With r2SCAN+rVV10 shifted to the HSE06 gap, we obtain for Na2Sc2NpSe6 in C2/m a theoretical optical absorption onset relative to Eg of 0.21 eV, a threshold energy for direct absorption of 10 per micrometer of 2.94 eV, an optical absorption coefficient for vertical transitions at a wavelength of 589 nm of 0.00 per μm and a photovoltaic efficiency limit of a 0.5 μm film from direct optical transitions of 11.2 %.

With DFT-r2SCAN, we obtain for BaIn3Ga in Cmcm a dNN(In–Ga) of 2.69 Å and a dNN(Ba–In) of 3.69 Å.